| compound | space group | case | method | remark | result |
|---|---|---|---|---|---|
| TiTa2Si2 | P4/mbm | (100) surface, 13.2 Å film | GGA-PBEsol | - | specific surface energy 3.07 J/m² |
| trigonal HfTa3V8 | #156 | - | GGA-PBEsol | - | formation energy from the elements -0.08 eV atom⁻¹ |
| MgAlB4 | P6/mmm | In substituting for Mg, 1 in 4 | r²SCAN | - | lattice constant a 3.044 angstrom; c 6.786 angstrom; average distance from the dopant site to its 12 nearest neighbors 2.554 angstrom; relative change in volume per atom 2.268 % |
| monoclinic CdSbO2F | #11 | - | rVV10 | without LO-TO splitting | highest Γ-point phonon frequency 616 1/cm |
| cubic TaIrZn2 | #216 | (110) surface, film 13.1 angstroms in thickness | HISS | doubtful: the cells may differ in a second way, such as a distortion that only some of them made, so their differences needn't come from the stated change | electron work function 4.68 eV |
| Sr2SH2 | P-3m1 | - | r²SCAN | - | Voigt–Reuss–Hill shear modulus 29.45 GPa; Young's modulus (Voigt–Reuss–Hill average) 72.06 GPa; stiffness matrix element C11 78.80 GPa; stiffness matrix element C12 21.91 GPa; stiffness matrix element C13 27.14 GPa; stiffness matrix element C33 81.35 GPa |
| rhombohedral Ba2YbBiO6 | #148 | neutral Ba vacancy, 30 atoms per supercell | r2SCAN+rVV10 | - | density of states within about 0.4 eV of the Fermi energy 1.143 states/eV per atom |
| monoclinic W2ReS5Se | #8 | two-dimensional crystal, N = 2 layers | rev-vdW-DF2 | - | density of states within about 0.2 eV of the Fermi energy 0.467 states/eV per atom |